Simulation summary

- NiCuAl4 (space group No. 164), (10-10) facet, 4.9 Å film: DFT-r2SCAN average nearest-neighbor distance ⟨dNN⟩ 2.421 Å, z_max − z_min of the slab's atomic positions 4.516 Å, minimum atomic pair distance r_min 2.365 Å
- Ba4Ag2N, (010) surface slab, about 12 Å thick (on the ordered crystal's own axes), with Ca for the outermost Ba: DFT-PBEsol average nearest-neighbor distance ⟨dNN⟩ 2.633 Å, out-of-plane distance between the outermost atoms 10.50 Å, dNN between a substituted site and the rest of the film 2.165 Å
- UPtGe (space group No. 44), (1 0 0) facet, 8.7 Å film: DFT-PBEsol average nearest-neighbor distance ⟨dNN⟩ 2.643 Å, z_max − z_min of the slab's atomic positions 7.038 Å, minimum atomic pair distance r_min 2.485 Å
- tetragonal BiOBr (space group P4/nmm), sheet, 2 layers: HSE06+D3 average nearest-neighbor distance ⟨dNN⟩ 2.601 Å, out-of-plane distance between the outermost atoms 14.29 Å, mean interlayer distance 8.597 Å